Simulation summary

We ran rMS-RPBEl on tetragonal Pd-Ag compound Pd2Ag (I4/mmm) and found that its average DOS within approximately ±0.2 eV of the Fermi level is 1.081 states/eV per atom and its Fermi-surface average of vF is 3.281 10⁵ m/s.